With RPBE ΔSCF on r²SCAN+rVV10 geometries, we obtain for a C atom (in C2H6N; bonded to 3 H and N; one of 2 alike) of the adsorbed product of the step Hf(NMe2)4 → Hf(NMe2)3* + NMe2* on bare Ru(0001) (coverage 0.99 per nm²) (remark: not checked against measurements; the product may have lower forms) a C 1s CLS (reference: C bonded to 3 H and N in gaseous Hf(NMe2)4, adsorbate-free surface WF added) of -0.81 eV. Calculations on a C atom (bonded to 3 H and N; C-N 1.45 Å; one of 7 alike) of intact adsorbed Hf(NMe2)4 on bare monoclinic HfO2(-111) (coverage 0.76 per nm²) with PBEsol ΔSCF on r²SCAN+rVV10 geometries (remark: not checked against measurements) yield a C 1s binding energy shift relative to C bonded to 3 H and one N in gas-phase TDMAH of -0.35 eV. With r²SCAN ΔSCF on HSE06 geometries, we obtain for a C atom (bonded to 1 H at 1.12 Å and 3 Si at 1.91 to 1.96 Å; bonded to the added H; 0.5 Å into the 4H-SiC from the interface at the C face (000-1) of 4H-SiC) at interstitial H (charge +1; at the interface at the C face (000-1) of 4H-SiC) in a stack of SiO2/4H-SiC (polar faces) (remark: atoms' shifts narrowly missed their lab check; one small model of the interface) a C 1s binding energy shift with respect to the same atom without the defect of 1.77 eV. With PBEsol ΔSCF on r²SCAN+rVV10 geometries, we obtain for a C atom (in C3H6O2; bonded to 2 H and 2 C) of reacted EtCOOH (turned into C4H9O2 (with CH3 from the slab, on Si)) on SiO2 (amorphous, Si-CH3 coverage 4.1 nm⁻²) (surface coverage 0.69 nm⁻²) (remark: not checked against measurements; one small patch, and a learned potential made the glass; other products may be lower) a core-level C 1s binding-energy shift (relative to C bonded to 2 H and 2 C in gaseous EtCOOH) of -1.49 eV. Calculations on a C atom (bonded to O and Mo, and to 3 Mo of the surface; C-O 1.25 Å, C-Mo 2.26 Å, C-surface Mo 2.07 to 2.62 Å) of intact adsorbed Mo(CO)6 on bare (110)-oriented molybdenum surface (surface coverage 0.89 nm⁻²) with r²SCAN ΔSCF on r²SCAN+rVV10 geometries (remark: not checked against measurements; partly dissociated, with a bond stretched by over 18%) yield a chemical shift ΔEb of the C 1s photoelectron line after adding the work function of the surface without adsorbates, taking C attached to O and Mo in gas-phase Mo hexacarbonyl as zero of -3.85 eV, an initial-state part of the C 1s shift (relative to C bonded to O and Mo in gaseous hexacarbonylmolybdenum, after adding the adsorbate-free surface's work function) of -0.42 eV and a final-state (screening) part of the C 1s shift (relative to C bonded to O and Mo in gaseous hexacarbonylmolybdenum, after adding the adsorbate-free surface's work function) of -3.43 eV. Calculations on a C atom (in C4F5; bonded to F and 2 C, and to Ir of the surface; one of 2 alike) of reacted hexafluorobutadiene (split into F (on Ir) and C4F5 (on Ir and O)) on Ir(111)-(2×2)-O (θ = 1/4, fcc sites) (surface coverage 0.98 nm⁻²) with RPBE ΔSCF on r²SCAN+rVV10 geometries (remark: not checked against measurements; other products may be lower) yield a core-level C 1s binding-energy shift (relative to C bonded to 2 C and F in gaseous C4F6, after adding the adsorbate-free surface's work function) of -2.76 eV. Calculations on a C atom (in CH3In; bonded to 3 H and In) of reacted InMe3 (split into CH3In (on Si) and 2 × CH3 (on Si)) on bare Si(100), with buckled dimers (p(2×2)) (coverage 0.85 per nm²) with PBEsol ΔSCF on r²SCAN+rVV10 geometries (remark: not checked against measurements; other products may be lower) yield a C 1s XPS chemical shift vs. gas-phase In(CH3)3 (C bonded to 3 H and In) of -0.86 eV. Calculations on a C atom (in C4H10AlO; bonded to 3 H and Al) of reacted AlMe2(OiPr) (split into C4H10AlO (on Rh) and CH3 (on Rh)) on bare (111)-oriented rhodium surface (surface coverage 1.01 nm⁻²) with PBEsol ΔSCF on r²SCAN+rVV10 geometries (remark: not checked against measurements; other products may be lower) yield a C 1s binding energy shift relative to C bonded to 3 H and Al in gas-phase dimethylaluminum isopropoxide, after adding the work function of the adsorbate-free surface of -0.97 eV.